Simulation summary

compound; symmetry; system; experiment; method; result
strontium nitride fluoride (Sr₂NF); R-3m, no. 166; -; -; HSE06; atomic volume 18.9 Å³ per atom
TiOF₂·2H₂O; P2₁, no. 4; -; -; r2SCAN+rVV10; net magnetization 0.00 μB/atom
Sc₂Fe₃Co; R-3m, no. 166; -; -; r2SCAN; atomic volume 14.5 Å³ per atom
CaPaSb₂; R-3m, no. 166; -; -; r2SCAN; average formation energy E_f for a vacancy set 2.64 eV
Sc6HfZr2; Amm2; (106) surface; -; PBEsol; γ_surf 1.51 J/m^2
BeAl₂SnP₄; I-4, no. 82; -; -; HSE06; theoretical energy gap 1.91 eV
AgZn2GaSe4; I-42m; (102) surface; -; r2SCAN; VBM depth below vacuum 5.82 eV
HfGeAs; P4/nmm, no. 129; -; -; r2SCAN; bulk modulus K 122 GPa
Zr25Pd3Ge12; Ama2; -; -; r2SCAN; formation energy per atom -0.78 eV atom⁻¹
Mg₃Se₂S; Cc, no. 9; -; -; r2SCAN+rVV10; atomic volume 24.8 Å³ per atom
dithallium oxide (Tl₂O); P6₃/mmc, no. 194; -; "Tl2O (R-3m): cohesive energy = 2.69 eV per atom (heats of formation); Tl2O (rhombohedral, R-3m): density = 10.36 g/cm³"; r2SCAN+rVV10; "calculated density 10.47 g/cc; energy above the convex hull of competing phases 34 meV atom⁻¹; cohesive energy 3.16 eV atom⁻¹"
NaLiZn4Ta4F30; P2/c; -; -; HSE06; theoretical energy gap 6.73 eV
PbTi2O6; P-31m; -; -; r2SCAN+rVV10; "calculated density 6.50 g/cc; cohesive energy 5.92 eV atom⁻¹"
Cu₁₆Cd₈Sn₇MoTe₂₄Se₈; Cm, no. 8; -; -; HSE06; theoretical energy gap 0.82 eV
MgRu4Ga11; P2/m; -; -; r2SCAN; bulk modulus K 116 GPa
NbPt; Pmmn, no. 59; -; -; r2SCAN; atomic volume 16.2 Å³ per atom